Simulation summary

AgAu5Si (No. 123) by DFT-r2SCAN => plasma frequency anisotropy ωp,mid/ωp,max along the principal axes 1, total solar absorptance of a smooth, flat surface 24 %, T_vis (daylight, 10 nm thick film) 36 %, plasmonic quality factor −ε1/ε2 at 633 nm 1.51, reflectivity at 633 nm 79 %, 633 nm reflectivity contrast between light polarizations 3 points
Zr32C31 (No. 221) by DFT-r2SCAN => plasma frequency anisotropy ωp,mid/ωp,max along the principal axes 1, total solar absorptance of a smooth, flat surface 52 %, T_vis (daylight, 200 nm thick film) 0.00 %, plasmonic quality factor −ε1/ε2 at 555 nm 0.00, reflectivity at 555 nm 44 %, 555 nm reflectivity contrast between light polarizations 0 points
TiS5 (No. 63) by r2SCAN+D4 (remark: only rough, in a semimetal) => plasma frequency anisotropy ωp,mid/ωp,max along the principal axes 0.59
Mg2Pd5Sn (No. 55) by DFT-r2SCAN => plasma frequency anisotropy ωp,mid/ωp,max along the principal axes 0.98, total solar absorptance of a smooth, flat surface 35 %, T_vis (daylight, 10 nm thick film) 25 %, plasmonic quality factor −ε1/ε2 at 633 nm 0.62, reflectivity at 633 nm 67 %, 633 nm reflectivity contrast between light polarizations 6 points
ScRu2B3 (No. 63) by DFT-r2SCAN => plasma frequency anisotropy ωp,mid/ωp,max along the principal axes 0.64, total solar absorptance of a smooth, flat surface 48 %, T_vis (daylight, 10 nm thick film) 15 %, plasmonic quality factor −ε1/ε2 at 633 nm 0.00, reflectivity at 633 nm 50 %, 633 nm reflectivity contrast between light polarizations 12 points
WAs2 (C2/m) by DFT-r2SCAN => plasma frequency anisotropy ωp,mid/ωp,max along the principal axes 0.63, total solar absorptance of a smooth, flat surface 53 %, T_vis (daylight, 200 nm thick film) 0.00 %, plasmonic quality factor −ε1/ε2 at 555 nm 0.00, reflectivity at 555 nm 45 %, 555 nm reflectivity contrast between light polarizations 7 points
HfSe5 (Cmcm) by DFT-r2SCAN (remark: only rough, in a semimetal) => plasma frequency anisotropy ωp,mid/ωp,max along the principal axes 0.79
NdMgCu4 (F-43m) by DFT-r2SCAN => plasma frequency anisotropy ωp,mid/ωp,max along the principal axes 1, total solar absorptance of a smooth, flat surface 36 %, T_vis (daylight, 10 nm thick film) 29 %, plasmonic quality factor −ε1/ε2 at 800 nm 0.431, reflectivity at 800 nm 69 %, 800 nm reflectivity contrast between light polarizations 0 points
Y4SiTe3 (Cmmm) by DFT-r2SCAN => plasma frequency anisotropy ωp,mid/ωp,max along the principal axes 0.88, total solar absorptance of a smooth, flat surface 62 %, T_vis (daylight, 10 nm thick film) 48 %, plasmonic quality factor −ε1/ε2 at 633 nm 0.00, reflectivity at 633 nm 32 %, 633 nm reflectivity contrast between light polarizations 5 points
Th2SI2 (No. 166) by DFT-r2SCAN => plasma frequency anisotropy ωp,mid/ωp,max along the principal axes 1, total solar absorptance of a smooth, flat surface 54 %, T_vis (daylight, 10 nm thick film) 53 %, plasmonic quality factor −ε1/ε2 at 633 nm 0.00, reflectivity at 633 nm 40 %, 633 nm reflectivity contrast between light polarizations 6 points
Tm2Ta3Ge4 (No. 14) by DFT-r2SCAN => plasma frequency anisotropy ωp,mid/ωp,max along the principal axes 0.92, total solar absorptance of a smooth, flat surface 49 %, T_vis (daylight, 200 nm thick film) 0.00 %, plasmonic quality factor −ε1/ε2 at 555 nm 0.00, reflectivity at 555 nm 47 %, 555 nm reflectivity contrast between light polarizations 1 points
TiV6Mo5 (No. 65) by r2SCAN+rVV10 => plasma frequency anisotropy ωp,mid/ωp,max along the principal axes 0.86, total solar absorptance of a smooth, flat surface 33 %, T_vis (daylight, 10 nm thick film) 15 %, plasmonic quality factor −ε1/ε2 at 633 nm 0.03, reflectivity at 633 nm 59 %, 633 nm reflectivity contrast between light polarizations 1 points